Calculated properties

HSE06 on a learned potential's paths predicts that migration of the Se interstitial in rhombohedral ZnCdSe2 (space group R3m, #160) (path: the easiest) has a migration energy barrier of 0.10 eV.

DFT-r2SCAN gives a (001)-oriented monoclinic gadolinium disilicate surface (space group P21/c, #14) (O termination above O and GdO2) an O surface-atom displacement along the outward normal, referenced to the slab center of -0.01 Å.

r2SCAN with HSE06 band edges predicts that N_{i} in cubic Zn4P6ON12 (space group I-43m, #217) has a number of unpaired spins in charge state +1 of 2, a number of unpaired spins in charge state 0 of 1, a number of unpaired spins in charge state -1 of 0.00 and a number of unpaired spins in charge state -2 of 1.

DFT-HSE06 predicts that Ge_{In} in tetragonal InAgGeTe4 (space group I-4, #82) has a donor level (0/+) above Ev of 0.84 eV, a donor level (0/+) below Ec of 0.50 eV, an acceptor level (-/0) above Ev of 0.89 eV and an acceptor level (-/0) below Ec of 0.45 eV.

r2SCAN+U predicts that Fe-langasite TaFe3Sr3Si2O14 has an energy above the convex hull of 10 meV atom⁻¹, a mass per unit volume of 4.79 g cm⁻³ and a formation energy with SOC of -2.824 eV per atom.

DFT-r2SCAN predicts that a (100)-oriented fluorite-type copper dialuminide surface (half a plane of Cu termination above 2 Al) has a work function Φ of 4.2 eV.

r2SCAN+rVV10 predicts that neutral Va_{C} in monoclinic C10H14Cl4CoN4 (space group C2/c, #15) (Wyckoff position 8f (0.01, 0.33, 0.39), in the C-rich limit) has an E_f of 0.2 eV.

DFT-r2SCAN predicts that the (101) surface of LaAsO4 (space group I41/a) (ending in La over O) has a La surface-atom displacement along the outward normal, referenced to the slab center of -0.27 Å.

r2SCAN+rVV10 predicts that a neutral Ca vacancy in Ca4Rh (space group Cmce) (site 8f at 0 0.16 0.76, Ca-rich) has an E_f of 1.8 eV.

r2SCAN with HSE06 band edges predicts that H_{i} in orthorhombic WZn3N4 (space group Pmn21, #31) (Δμ at the growth limit of lowest defect ΔHf) has a formation energy with the Fermi level at midgap of 1.50 eV.

DFT-r2SCAN predicts that the (100) surface of HoPO4 (space group I41/amd) (ending in O over HoPO2, from the bulk band edges) (remark: 4f levels left out) has an electron affinity χ of 1.2 eV.

DFT-r2SCAN gives a (20-1)-oriented monoclinic Al3Cr4Sc2C3 surface (space group C2/c, #15) (Cr termination above C and Cr) a work function Φ of 3.9 eV.

DFT-r2SCAN gives the (20-1) surface of NiV4S8 (space group C2/m) (ending in half a plane of Ni over S, 2 S, S and V, from the bulk band edges) an electron affinity χ of 5.2 eV.

DFT-r2SCAN predicts that neutral Va_{Ag} in triclinic silver pyrotungstate (space group P-1, #2) (Wyckoff 2i, x = 0.22, y = 0.83, z = 0.54, silver-rich growth) has a formation energy without structural relaxation of 1.53 eV.

DFT-HSE06 gives a (111)-oriented monoclinic CuBiO2 surface (space group C2/m, #12) (O termination above O and Bi2Cu2, from the bulk band edges) an ionization energy of 5.4 eV.

r2SCAN with HSE06 band edges gives O_{i} in monoclinic strontium gallate (space group P21/c, #14) (remark: further charges may be stable) a number of unpaired spins in charge state +1 of 1, a number of unpaired spins in charge state 0 of 0.00 and a number of unpaired spins in charge state -2 of 0.00.